When Gd-doped polar orthorhombic HfO2 (Pca2₁) with Gd on 6.25% of cation sites and charge-compensating vacancies on 1.56% of O sites ((111) film, biaxial strain ε = -3%, one quasi-random cation arrangement in a Hf30Gd2O63 cell) is calculated with r2SCAN+rVV10 (remark: not checked against measurements), the lattice constant a is 5.179 Å, the lattice constant b is 4.987 Å and the lattice constant c is 5.043 Å.